Calculations on orthorhombic La4RuIr [Cmmm] with MACE-MPA-0 (machine-learned potential) yield a formation enthalpy of -0.4 eV atom⁻¹.
With DFT (r2SCAN), we obtain for trigonal PbRu2O6 [P-31m] a calculated bandgap of 0.0 eV.